First-principles data

According to r2SCAN, cubic intermetallic ZrNi4Zn in F-43m has a density of 8.60 g/cm³, an energy above competing phases of -21 meV/atom, a cohesive energy of 4.70 eV/atom and a states at Fermi level of 0.57 per eV per atom. At the r²SCAN+rVV10 level, cubic Pd9As8 (palladium arsenide) in Fm-3m shows a density of 7.88 g/cm³, a cohesive energy of 4.04 eV/atom and a states at Fermi level of 0.368 per eV per atom. According to r²SCAN+rVV10, orthorhombic BaPaW2N6 (barium protactinium tungsten nitride) in Cmcm has a density of 8.87 g/cm³, an energy above competing phases of -82 meV/atom, a cohesive energy of 6.66 eV/atom and a states at Fermi level of 0.31 per eV per atom. According to r²SCAN+D4, triclinic VO2F·H2O in P1 has a density of 2.77 g/cm³ and an energy above competing phases of 12 meV/atom. According to r2SCAN, orthorhombic intermetallic YMg2Au in Cmcm has a density of 6.10 g/cm³, an energy above competing phases of 13 meV/atom, a cohesive energy of 3.29 eV/atom and a states at Fermi level of 0.58 per eV per atom. At the r2SCAN level, trigonal intermetallic Ni9Ir2Zn in P-3m1 shows a density of 11.81 g/cm³, an energy above competing phases of 15 meV/atom, a cohesive energy of 4.83 eV/atom and a states at Fermi level of 1.06 per eV per atom. At the r2SCAN level, monoclinic Sr2Ru3O12 (strontium ruthenium oxide) in C2/c shows a density of 4.19 g/cm³ and a cohesive energy of 4.79 eV/atom. According to r²SCANh, La16TbIr15O48 in P-1 has a density of 9.79 g/cm³ and an energy above competing phases of 45 meV/atom.